Task: estimate the r2SCAN result for Pt<sub>6</sub>ZnAl [P4/mmm].
Answer: stiffness matrix element C<sub>11</sub> 323 GPa, stiffness matrix element C<sub>12</sub> 201 GPa, stiffness matrix element C<sub>13</sub> 201 GPa, stiffness matrix element C<sub>33</sub> 323 GPa, stiffness matrix element C<sub>44</sub> 113 GPa and stiffness matrix element C<sub>66</sub> 112 GPa

Task: estimate the r2SCAN result for Bi<sub>2</sub>GeO<sub>5</sub> [C2/c].
Answer: stiffness matrix element C<sub>46</sub> 2.4 GPa

Q: What does r2SCAN give for Na<sub>2</sub>UO<sub>2</sub>(P<sub>2</sub>O<sub>7</sub>) [Pna2<sub>1</sub>]?
A: The stiffness matrix element C<sub>11</sub> is 132 GPa, the stiffness matrix element C<sub>12</sub> is 38.6 GPa, the stiffness matrix element C<sub>13</sub> is 34.6 GPa, the stiffness matrix element C<sub>22</sub> is 87.3 GPa, the stiffness matrix element C<sub>23</sub> is 17.0 GPa and the stiffness matrix element C<sub>33</sub> is 148 GPa.

Task: estimate the r2SCAN result for Ni3Al7 [Im-3m].
Answer: stiffness matrix element C<sub>11</sub> 248 GPa, stiffness matrix element C<sub>12</sub> 65.5 GPa and stiffness matrix element C<sub>44</sub> 65.7 GPa